[PBE+D3(BJ)] ScSbSeTe₂, free-standing 2D crystal, 2L, θ = 180°, Se aligned over a subsurface Te atom: calculated minimum direct energy gap = 0.500 eV
[SevenNet-l3i5+D3(BJ) (machine-learned potential)] InGaScN₃ [Pm], 1:1 superlattice: cell volume per atom = 13.8 Å3/atom
[GGA-PBE] Al₄RuCuNbTi [P4̄m2], 2:2 superlattice: enthalpy of formation = -0.31 eV per atom
[GGA-PBE] Sn₄TeSSe₂ [P4/mmm], 3:3 superlattice (remark: doubtful: differences from other cells or methods may come from unequal k-meshes, smearings or other settings): cell volume per atom = 28.4 Å3/atom
[rev-vdW-DF2] MoSe₂, free-standing 2D crystal: enthalpy of formation = -0.61 eV per atom
[r2SCAN+D3(BJ)+SOC] PtS₂, free-standing 2D crystal, untwisted bilayer, S over a subsurface S site of the other layer: calculated minimum direct energy gap = 1.624 eV
[LDA] ZrS2, sheet, two layers, turned 180°, S over a deeper S (remark: doubtful): valence band maximum below the vacuum level = 6.42 eV
[PET-OMAD-S (machine-learned potential)] Zn2Cd2S2TeSe [P-421m], 2 + 2 superlattice: cell volume per atom = 24.8 Å3/atom
[HSE] rutile TiO₂ [P4₂/mnm]: calculated band gap = 3.32 eV; vs experimental value: band gap = 3.0 eV (rutile, direct)
[PBE+D3(BJ)] GaInTe₂, free-standing 2D crystal, double layer, interlayer rotation 180°, Te at the Ga top site (remark: doubtful): electron affinity χ = 4.07 eV
[PET-OMAD-S (machine-learned potential)] TiMo2RuC2 [Imm2]: bulk modulus K = 229 GPa
[GGA-PBE] FeCoPdNi [Pmmm]: N(E) within ~0.4 eV of EF = 0.760 states/eV per atom, spin polarisation near the Fermi level = -59.19 %, largest atomic spin magnetic moment = 2.942 Bohr magnetons